Simulation summary

compound	symmetry	case	theory	remark	result
Co2Mn13	C2/m	at 5 GPa	r²SCAN	doubtful	density of electronic states g(E) within roughly 0.4 eV on either side of the Fermi level 0.739 states/eV per atom; spin polarization near the Fermi level 0.68 %; maximum spin magnetic moment on a single atom 3.456 μB
C10H6Br2AuI4N2	P-1	-	HSE06+D3(BJ)	doubtful: the average over energy may be far from the value at the Fermi level itself, and can even change the other way	density of electronic states g(E) within roughly 0.4 eV on either side of the Fermi level 0.112 states/eV per atom
CaMgMn4O10	Amm2	-	vdW-DF-cx	not the ground state	density of electronic states g(E) within roughly 0.4 eV on either side of the Fermi level 0.303 states/eV per atom; spin polarization near the Fermi level 53.27 %; maximum spin magnetic moment on a single atom 2.505 μB
BeCu2PbSe4	C2	-	r²SCAN	-	density of electronic states g(E) within roughly 0.4 eV on either side of the Fermi level 0.358 states/eV per atom; ΔE relative to the I-42m configuration 5.020 meV atom⁻¹